DFT results

| Formula | Symmetry | System | Functional | Remark | Result |
|---|---|---|---|---|---|
| NbVN2 | Imm2 | +2.4% uniaxial strain along [001], other dimensions held | PBEsol | doubtful | e-ph coupling constant 0.095; electron mean free path λ (300 K) 18.27 nm |
| Ga2InN2As | P3m1 | at 5 GPa | vdW-DF-cx | - | volume 16 Å³/atom |
| SnGeSe4 | C2 | -3% uniaxial strain along [100], other dimensions held | HSE06 | - | computed minimum vertical band gap 2.418 eV; ΔE vs. the undeformed cell 2.025 meV atom⁻¹; stress along the uniaxial loading direction (positive for tension) -0.717 GPa |
| rhombohedral Ca3SiO5 | R3m | - | DD-RSH-CAM | - | computed minimum vertical band gap 6.731 eV |
| Sn3SiS4Te4 | P1 | - | r2SCAN+D3(BJ) | - | conduction-band effective mass 0.58 m_e |
| NiAg2W | P4/mmm | - | HSE06 | - | computed energy gap 0.0 eV |
| Ag2CuAu3 | C2/m | +3% uniaxial strain along [010] | EAM (force field) | - | volume 16 Å³/atom |
| CdPtW | P4/nmm | - | SG4 | - | volume 17 Å³/atom |
| NiAs-type SnIr | - | +1.5% biaxial strain in the (11-20) plane | optB88-vdW | - | min. optical phonon freq. at Γ (imag. as negative) 90.00 cm^-1 |
| Nb2Ta2AsSb3 | Pmm2 | - | r2SCAN+D3(BJ)-ATM+SOC | - | DOS within ~0.2 eV of E_F 0.207 states/eV per atom |
| Na3Ba3P2Sb | P-62m | - | PBEsol | - | Debye temperature from elastic wave velocities 252.7 K |
| Mg3CaH4N4 | P2 | - | r2SCAN | - | conduction-band effective mass 0.32 m_e |